Calculated properties

mBEEF predicts that the (010) surface of Pb3SeTe2 (space group C2/c) (20.2 Å film) (remark: doubtful: it includes the strain energy of another functional's geometry) has a specific surface energy of 0.27 J m-2.